First-principles data

We ran DFT-r2SCAN on TaAsO4 in P-1 and found that its max. polar LO freq. is 944 1/cm. We ran DFT-r2SCAN on yttrium titanium tantalate in P2_1/c and found that its max. polar LO freq. is 860 1/cm.